First-principles data

DFT-PBEsol gives tetragonal SnPdLa2 (No. 123) (remark: doubtful: the cell and its end members may not have kept one structure) an energy of mixing from Pd3Sn and La3Sn in the Pm-3m structure of -134.7 meV/atom.